vdW-DF-cx gives V4Ta (R-3m) a calculated bandgap energy of 0.00 eV.
TASK predicts that AuGaS2 (I-42d) has a me* of 0.14 mₑ.
PBEsol predicts that Ba2Ag6SnPb (Amm2) has an enthalpy of formation of -0.23 eV atom⁻¹.
GAM gives ordered AlCuSTe0.5Se0.5 (Cm) (in the Sc2Cu2S2TeSe lattice) a calculated lowest direct band-gap energy E_dir of 0.977 eV.